Q: What does GGA-PBEsol give for Mn3Pt2 (#123) (under uniaxial strain of -1% in the [100] direction) (remark: not the ground state; doubtful; without LO-TO splitting)?
A: The ω_max(Γ) is 261 cm⁻¹.

Q: What does GGA-PBEsol give for ScB3N4 (#115) (remark: without LO-TO splitting)?
A: The ω_max(Γ) is 1075 cm⁻¹.

Task: estimate the SevenNet-0 (machine-learned potential) result for Cs3SO4F (#215) (remark: without LO-TO splitting).
Answer: ω_max(Γ) 993 cm⁻¹

Task: estimate the r²SCAN result for TaRuFe4 (#216) (remark: doubtful; without LO-TO splitting).
Answer: ω_max(Γ) 443 cm⁻¹

Q: What does DFT-LDA give for KRbS (#194) (remark: without LO-TO splitting)?
A: The ω_max(Γ) is 195 cm⁻¹.

Task: estimate the PET-MAD-S 1.6 (machine-learned potential) result for In3Ga2AlP6 (#156) (remark: without LO-TO splitting).
Answer: ω_max(Γ) 442 cm⁻¹

Q: What does PET-OMat-S (machine-learned potential) give for Sr2MgBi2 (#36) (remark: without LO-TO splitting)?
A: The ω_max(Γ) is 219 cm⁻¹.

Q: What does optPBE-vdW give for antiperovskite Sr3SnO (Pm-3m) (+1.6% uniaxial strain along [001]) (remark: without LO-TO splitting)?
A: The ω_max(Γ) is 252 cm⁻¹.

Task: estimate the GGA-PBEsol result for FrCsAt2 (P4/mmm) (remark: without LO-TO splitting).
Answer: ω_max(Γ) 54 cm⁻¹

Q: What does HSE give for CaIn2S3O (Cm) (remark: without LO-TO splitting)?
A: The ω_max(Γ) is 470 cm⁻¹.

Task: estimate the r²SCAN result for Co2Sn3Pb (Fmm2) (at 6 GPa) (remark: without LO-TO splitting).
Answer: ω_max(Γ) 235 cm⁻¹

Task: estimate the GGA-PBEsol result for ZrTi3Ag4 (P4mm) (remark: without LO-TO splitting).
Answer: ω_max(Γ) 269 cm⁻¹

Task: estimate the r²SCAN result for HgZn4S5 (I-4m2) (remark: without LO-TO splitting).
Answer: ω_max(Γ) 328 cm⁻¹

Q: What does PET-MAD-S 1.6+D3(BJ) (machine-learned potential) give for Cs2SrPb2Se2S2 (#12) (remark: without LO-TO splitting)?
A: The ω_max(Γ) is 264 cm⁻¹.

Task: estimate the r²SCAN result for Ni5Al3 (#65) ((010) biaxial strain, ε = +3%) (remark: without LO-TO splitting).
Answer: ω_max(Γ) 379 cm⁻¹

Q: What does r2SCAN+D4 give for Ba2CN2Br2 (#12) ((001) plane strained biaxially by -1.5%, remaining dimensions unchanged) (remark: without LO-TO splitting)?
A: The ω_max(Γ) is 2019 cm⁻¹.